[r2SCAN with semicore states] amorphous In-Ga-Zn-O (In:Ga:Zn = 1:2:1), O atom (bonded to 3 Ga and 1 Zn at 1.84 to 2.27 Å), pristine, quenched model 3 (remark: such values missed their lab check; a learned potential made the glass): ¹⁷O NMR quadrupolar coupling parameter C_Q = 4.17 MHz
[DFT-r2SCAN] amorphous InGaZnO4 of low density (4.75 g/cm³), O atom (neighbours Zn at 1.92 Å (which has 4 O), In at 2.00 Å (4 O), In at 2.08 Å (5 O); 2.39 Å from the defect) at an O vacancy (charge +2; the missing O was bonded to 3 In; nearest metals In at 2.4 Å, In at 2.6 Å, In at 2.9 Å, Zn at 3.1 Å and In at 4.0 Å) (remark: such values missed their lab check; a learned potential made the glass): ¹⁷O NMR quadrupolar coupling parameter C_Q = 6.12 MHz, asymmetry parameter of the nuclear quadrupole interaction = 0.53
[LAK on r2SCAN geometries] amorphous In-Ga-Zn-O (In:Ga:Zn = 1:3:2), O atom (of a hydroxyl; neighbours Zn at 2.07 Å (which has 4 O), In at 2.12 Å (5 O); H at 0.974 Å; 0.97 Å from the defect) at interstitial H (charge +1; as a hydroxyl; nearest metals Zn at 2.4 Å, Zn at 2.5 Å, In at 2.6 Å, Ga at 2.6 Å and In at 2.7 Å) (remark: such values missed their lab check; a learned potential made the glass): ¹⁷O NMR quadrupolar coupling parameter C_Q = -5.94 MHz, asymmetry parameter of the nuclear quadrupole interaction = 0.26
[LAK on r2SCAN geometries] amorphous In-Ga-Zn-O (In:Ga:Zn = 10:1:1), O atom (bonded to 3 In at 2.07 to 2.17 Å), pristine, quenched model 3 (remark: such values missed their lab check; a learned potential made the glass): ¹⁷O NMR quadrupolar coupling parameter C_Q = 5.95 MHz
[HSE06 on r2SCAN geometries] amorphous In-Ga-Zn-O (In:Ga:Zn = 1:1:2), O atom (bonded to 2 Ga and 1 Zn; 3.34 Å from the defect) at an O vacancy holding one H (charge +1; as H on metal; the missing O was bonded to 1 In, 1 Ga and 2 Zn; nearest metals Zn at 1.9 Å, Zn at 1.9 Å, In at 2.3 Å, Ga at 2.9 Å and Ga at 3.6 Å) (remark: such values missed their lab check; a learned potential made the glass): ¹⁷O NMR quadrupolar coupling parameter C_Q = 5.93 MHz
[LAK on r2SCAN geometries] amorphous In-Ga-Zn-O (In:Ga:Zn = 2:3:1), O atom (bonded to 2 In and 1 Ga at 1.82 to 2.26 Å), pristine, quenched model 2 (remark: such values missed their lab check; a learned potential made the glass): ¹⁷O NMR quadrupolar coupling parameter C_Q = -4.02 MHz
[DFT-r2SCAN] am-Ga2O3, O atom (bonded to 3 Ga; 3.36 Å from the defect) at an O vacancy holding one H (charge +1; as H on metal; the missing O was bonded to 3 Ga; nearest metals Ga at 1.7 Å, Ga at 2.0 Å, Ga at 2.0 Å, Ga at 2.9 Å and Ga at 3.1 Å) (remark: such values missed their lab check; a learned potential made the glass): ¹⁷O NMR quadrupolar coupling parameter C_Q = 5.69 MHz, asymmetry parameter of the nuclear quadrupole interaction = 0.87
[LAK on r2SCAN geometries] amorphous In-Ga-Zn-O (In:Ga:Zn = 2:2:1), O atom (bonded to 1 In and 2 Ga; 3.26 Å from the defect) at interstitial H (charge +1; as a hydroxyl; nearest metals Ga at 2.5 Å, In at 2.7 Å, Ga at 2.8 Å, Zn at 2.8 Å and In at 2.9 Å) (remark: such values missed their lab check; a learned potential made the glass): ¹⁷O NMR quadrupolar coupling parameter C_Q = 4.01 MHz